{"compound": "SnSe2", "space_group": "I-42d, #122", "method": "r2SCAN+rVV10", "isochoric specific heat at 298 K [J/(g K)]": 0.258}